formula, space group, case, experimental value, method, remark, result
HfSnN2, R-3m, -, -, HSE06 with spin-orbit coupling, -, theoretical band gap 0.07 eV
NiAs-type MgS, P63/mmc, -, MgS (Fm-3m): formation enthalpy -334 kJ/mol (293 K), DFT-r2SCAN, -, formation energy -1.65 eV per atom
SrCr3Ga5, P4/nmm, -, -, DFT-r2SCAN, -, theoretical band gap 0.00 eV
La2Cr2B3, P-1, -, -, DFT-r2SCAN, -, formation energy -0.27 eV per atom
Ti3C, Pbcn, -, -, DFT-r2SCAN, -, volume 14.4 Å³ per atom
BaPt2O5, C2/c, -, -, DFT-r2SCAN, -, theoretical band gap 1.73 eV
La2SiO5, C2/c, spin-paired calculation, -, DFT-r2SCAN, -, volume 15.4 Å³ per atom
(116)-oriented Mn4OsIr2Ga surface, I-4m2, -, -, DFT-r2SCAN, perhaps lowered by a distortion, surface energy 1.97 J/m²